DFT results

Within r²SCAN, L12 Au3Ni (Pm-3m) (at 8 GPa) is found to have a mean Fermi velocity of 5.364 10⁵ m/s.
gold (Au) (Im-3m, #229) was studied in r²SCAN, where its mean Fermi velocity equals 14.88 10⁵ m/s, its elastic constant C11 equals 145.2 GPa, its elastic constant C12 equals 155.7 GPa and its elastic constant C44 equals 59.12 GPa.
Within LAK, W2Mo (Fmmm, #69) (remark: doubtful) is found to have a mean Fermi velocity of 8.092 10⁵ m/s.
Pb2CGe (R3m, #160) was studied in revPBE (remark: doubtful), where its mean Fermi velocity equals 6.845 10⁵ m/s.